First-principles data

Compound & Case & Method & Remark & Result \\
\hline
amorphous In2O3 & In atom (bonded to 5 O; 3.09 Å from the defect) at an O vacancy with one H 2.8 Å away (charge -1; as H on metal; the missing O was bonded to 4 In; the metals nearest to the vacant site are In at 1.8 Å, In at 2.1 Å, In at 2.1 Å, In at 2.6 Å and In at 3.7 Å) & LAK on r2SCAN geometries & such values missed their lab check, which had only other elements; a learned potential made the glass; it may ionize in a larger cell; metals trap two of the electrons, and in HSE06 such forms are almost never as stable as charge +1 & quadrupole coupling C_Q of ¹¹⁵In 344 MHz \\
amorphous oxide with a metal composition of In:Ga:Zn = 4:1:1 & In atom (bonded to 6 O; 2.65 Å from the defect) at interstitial H (charge -1; as a hydroxyl; nearest metals Zn at 2.4 Å, In at 2.7 Å, In at 3.1 Å, Ga at 3.1 Å and Ga at 3.2 Å) & LAK on r2SCAN geometries & such values missed their lab check, which had only other elements; a learned potential made the glass; it may ionize in a larger cell; metals trap two of the electrons, and in HSE06 such forms are almost never as stable as charge +1; includes a lasting rearrangement of the glass & quadrupole coupling C_Q of ¹¹⁵In 140 MHz \\
amorphous oxide with a metal composition of In:Ga:Zn = 2:1:2 & In atom (bonded to 5 O; 3.95 Å from the defect) at an O vacancy holding two H (charge 0; as two H on metals; the missing O was bonded to 1 In, 1 Ga and 1 Zn; nearest metals Ga at 1.7 Å, Zn at 2.1 Å, In at 2.2 Å, Zn at 3.4 Å and Ga at 3.5 Å) & r²SCAN & such values missed their lab check, which had only other elements; a learned potential made the glass & quadrupole coupling C_Q of ¹¹⁵In 303 MHz; field-gradient asymmetry η 0.49 \\
amorphous oxide with a metal composition of In:Ga:Zn = 3:2:1 & In atom (with a share of the trapped electrons; neighbours O at 2.10, 2.20 and 2.21 Å; nearest metal Ga at 2.74 Å; 2.1 Å from the defect) at an O vacancy holding one H (charge -1; as H on metal; the missing O was bonded to 2 In and 2 Ga; nearest metals Ga at 1.6 Å, In at 2.1 Å, Ga at 2.2 Å, In at 2.8 Å and Zn at 3.4 Å) & r²SCAN & such values missed their lab check, which had only other elements; a learned potential made the glass; it may ionize in a larger cell; metals trap two of the electrons, and in HSE06 such forms are almost never as stable as charge +1 & quadrupole coupling C_Q of ¹¹⁵In -283 MHz; field-gradient asymmetry η 0.10 \\
amorphous oxide with a metal composition of In:Ga:Zn = 3:1:1 & In atom (bonded to 4 O; 3.09 Å from the defect) at interstitial H (charge -1; as a hydroxyl; nearest metals Ga at 2.5 Å, In at 2.7 Å, Ga at 2.7 Å, In at 2.9 Å and Ga at 3.1 Å) & r²SCAN & such values missed their lab check, which had only other elements; a learned potential made the glass; it may ionize in a larger cell; metals trap two of the electrons, and in HSE06 such forms are almost never as stable as charge +1; includes a lasting rearrangement of the glass & quadrupole coupling C_Q of ¹¹⁵In 204 MHz; field-gradient asymmetry η 0.73 \\
amorphous In-Ga oxide (In:Ga = 2:1) & In atom (bonded to 6 O at 2.10 to 2.56 Å), defect-free, quenched sample 3 & r2SCAN with semicore states & such values missed their lab check, which had only other elements; a learned potential made the glass & quadrupole coupling C_Q of ¹¹⁵In 100 MHz \\
amorphous oxide with a metal composition of In:Ga:Zn = 1:1:4 & In atom (bonded to 6 O; 2.86 Å from the defect) at interstitial H (charge +1; as a hydroxyl; nearest metals Zn at 2.3 Å, Ga at 2.6 Å, Ga at 2.7 Å, In at 2.9 Å and Zn at 2.9 Å) & HSE06 on r2SCAN geometries & such values missed their lab check, which had only other elements; a learned potential made the glass & quadrupole coupling C_Q of ¹¹⁵In 73 MHz \\
amorphous oxide with a metal composition of In:Ga:Zn = 2:3:1 & In atom (with a share of the trapped electrons; neighbours O at 2.12, 2.13, 2.15 and 2.16 Å; nearest metal In at 2.84 Å; 2.08 Å from the defect) at an O vacancy (charge 0; the missing O was bonded to 3 In; nearest metals In at 1.4 Å, In at 2.1 Å, In at 2.2 Å, Ga at 3.1 Å and Zn at 3.3 Å) & r²SCAN & such values missed their lab check, which had only other elements; a learned potential made the glass & quadrupole coupling C_Q of ¹¹⁵In -166 MHz; field-gradient asymmetry η 0.72 \\
amorphous oxide with a metal composition of In:Ga:Zn = 1:2:1 & In atom (bonded to 6 O at 2.11 to 2.32 Å), non-defective cell, melt-quench realization 6 & LAK on r2SCAN geometries & such values missed their lab check, which had only other elements; a learned potential made the glass & quadrupole coupling C_Q of ¹¹⁵In -209 MHz \\
amorphous In-Ga oxide (In:Ga = 3:1) & In atom (bonded to 5 O; 2.75 Å from the defect) at interstitial H (charge +1; as a hydroxyl; nearest metals Ga at 2.4 Å, In at 2.6 Å, In at 2.7 Å, In at 2.8 Å and In at 3.1 Å) & r²SCAN & such values missed their lab check, which had only other elements; a learned potential made the glass & quadrupole coupling C_Q of ¹¹⁵In 236 MHz; field-gradient asymmetry η 0.56 \\
amorphous oxide with a metal composition of In:Ga:Zn = 1:3:6 & In atom (neighbours O at 2.05, 2.05, 2.10 and 2.17 Å; nearest metal Ga at 3.22 Å; 2.55 Å from the defect) at an O vacancy (charge +2; the missing O was bonded to 3 In and 1 Zn; nearest metals Zn at 2.4 Å, In at 2.4 Å, In at 2.5 Å, In at 2.7 Å and In at 2.9 Å) & LAK on r2SCAN geometries & such values missed their lab check, which had only other elements; a learned potential made the glass; includes a lasting rearrangement of the glass & quadrupole coupling C_Q of ¹¹⁵In -233 MHz; field-gradient asymmetry η 0.80 \\
indium zinc oxide (amorphous, 1 In per 2 Zn) & In atom (bonded to 5 O; 3.70 Å from the defect) at interstitial H (charge +1; as a hydroxyl; nearest metals Zn at 2.4 Å, Zn at 2.4 Å, Zn at 2.5 Å, Zn at 2.6 Å and In at 2.8 Å) & LAK on r2SCAN geometries & such values missed their lab check, which had only other elements; a learned potential made the glass & quadrupole coupling C_Q of ¹¹⁵In -201 MHz \\
indium zinc oxide (amorphous, 5 In per 1 Zn) & In atom (bonded to 5 O and 1 H; to 6 O without the defect; 2.06 Å from the defect) at an O vacancy with one H 3.4 Å away (charge -1; as H on metal; the missing O was bonded to 3 In and 1 Zn; the metals nearest to the vacant site are In at 1.7 Å, In at 2.0 Å, In at 2.4 Å, In at 2.5 Å and Zn at 3.7 Å) & HSE06 on r2SCAN geometries & such values missed their lab check, which had only other elements; a learned potential made the glass; the structure isn't a minimum in HSE06; it may ionize in a larger cell; metals trap two of the electrons, and in HSE06 such forms are almost never as stable as charge +1; the sign means little, as η is near 1 & quadrupole coupling C_Q of ¹¹⁵In -255 MHz \\
indium zinc oxide (amorphous, 1 In per 1 Zn) & In atom (bonded to 4 O; 3.92 Å from the defect) at an O vacancy holding one H (charge +1; as H on metal; the missing O was bonded to 3 In; nearest metals In at 1.9 Å, In at 2.3 Å, In at 2.6 Å, Zn at 3.3 Å and Zn at 3.3 Å) & r²SCAN & such values missed their lab check, which had only other elements; a learned potential made the glass; includes a lasting rearrangement of the glass & quadrupole coupling C_Q of ¹¹⁵In 361 MHz; field-gradient asymmetry η 0.81 \\
amorphous In-Ga-Zn oxide (In:Ga:Zn = 5:1:6) & In atom (with a share of the trapped electrons; neighbours O at 2.17, 2.19, 2.20, 2.27 and 2.38 Å; nearest metal Zn at 2.71 Å; 2.01 Å from the defect) at an O vacancy holding one H (charge -1; as H on metal; the missing O was bonded to 1 In, 1 Ga and 2 Zn; nearest metals Ga at 1.5 Å, Zn at 1.9 Å, In at 2.0 Å, Zn at 2.7 Å and Zn at 2.8 Å) & LAK on r2SCAN geometries & such values missed their lab check, which had only other elements; a learned potential made the glass; it may ionize in a larger cell; metals trap two of the electrons, and in HSE06 such forms are almost never as stable as charge +1 & quadrupole coupling C_Q of ¹¹⁵In -207 MHz; field-gradient asymmetry η 0.64 \\
amorphous InGaZnO4 & In atom (bonded to 5 O and 1 H; to 5 O without the defect; 2.17 Å from the defect) at interstitial H (charge -1; as H on metal; nearest metals In at 1.8 Å, In at 2.2 Å, Zn at 2.4 Å, Ga at 3.1 Å and Ga at 3.3 Å) & HSE06 on r2SCAN geometries & such values missed their lab check, which had only other elements; a learned potential made the glass; usually not the lowest form at this charge; includes a lasting rearrangement of the glass & quadrupole coupling C_Q of ¹¹⁵In 231 MHz \\